According to r2SCAN, the (10-1) Zr7Sn15TaTcO48 surface (P1) has a surface formation energy of 1.16 J m-2.

According to r2SCAN, the (0001) Cu6As surface (P63/m) has a surface formation energy of 1.11 J m-2.